DFT results

1. gas-phase reaction AlH2(iPr) → AlH3 + propene: r²SCAN-D4//PBE0-D3(BJ) (remark: not checked against measurements) ΔrH(298 K) 102.7 kJ mol⁻¹
2. the gas-phase oxidative addition Ru(chd)(CO)2 + SiH2Cl2 → Ru(SiH2Cl)(chd)Cl(CO)2, chd: 1,3-cyclohexadiene: r²SCAN-D4//ωB97X-D3(BJ) (remark: the same calculation in ωB97M-V missed its lab check on transition metals' reaction enthalpies) reaction enthalpy ΔHr (298 K) -53.0 kJ mol⁻¹
3. the gas-phase reaction PH2(iBu) → PH3 + Me2C=CH2: ωB97M(2)//PBE0-D3(BJ) (remark: not checked against measurements) ΔrH(298 K) 80.3 kJ mol⁻¹
4. the gas-phase reaction MoO2Br2 + Si(OOH)(OSiH3)3 → MoO(OOSi(OSiH3)3)(OH)Br2, second reactant: a molecular model of a hydroperoxide; surface modeled: silica: PW6B95-D3(BJ)//ωB97X-D3(BJ) (remark: not checked against measurements; the new group bends back onto the metal, which a surface may not allow) reaction enthalpy ΔHr (298 K) -32.3 kJ mol⁻¹
5. the gas-phase reaction Ru(C2H5)Cp(CO)2 → Ru(C2H5)(CO)2 + Cp: ωB97M-V//PBE0-D3(BJ) (remark: not checked against measurements; unsure, as CCSD(T) disagrees) heat of reaction, ΔH, at 298 K 369.3 kJ mol⁻¹
6. the gas-phase ligand exchange MoOF4 + AlCl3 → MoOClF3 + AlCl2F: ωB97M-V//ωB97X-D3(BJ) (remark: not checked against measurements) reaction enthalpy ΔHr (298 K) -1.8 kJ mol⁻¹, reaction Gibbs energy ΔrG at 100 °C and 1 bar -9.3 kJ mol⁻¹, reaction Gibbs energy ΔrG at 200 °C and 1 bar -11.3 kJ mol⁻¹, reaction Gibbs energy ΔrG at 300 °C and 1 bar -13.3 kJ mol⁻¹, reaction Gibbs energy ΔrG at 400 °C and 1 bar -15.3 kJ mol⁻¹
7. vapor-phase ligand metathesis of MoCl4 with AlH(CH3)2 giving MoHCl3 and Al(CH3)2Cl: PW6B95-D3(BJ)//ωB97X-D3(BJ) (remark: not checked against measurements) reaction enthalpy ΔHr (298 K) -62.6 kJ mol⁻¹
8. gas-phase reaction SiMe3(NHEt) → SiHMe3 + HN=CHMe: PBE0-D3(BJ) (remark: not checked against measurements) ΔrH(298 K) 151.9 kJ mol⁻¹, entropy change of the reaction at 298 K and 1 bar 156 J/(mol K)